Calculated properties

Formula	Case	Functional	Remark	Bader charge of the reacting Si atom at the transition state [e]	Bader charge of the reacting Mo atom at the transition state [e]
OH-terminated amorphous SiO2 (4.1 OH nm⁻²)	reaction O-[C3H9Si]* + MoO2Cl2 → O-MoOCl2(O[C3H9Si])* at a full inhibitor layer of (diethylamino)trimethylsilane (bound by SiMe3(NEt2) + H* → SiC3H9* + C4H11N; 2.8 per nm²), 1.45 nm² cell	r2SCAN+rVV10	one patch of a glass that a learned potential made; the slab has a lower form	3.00	2.57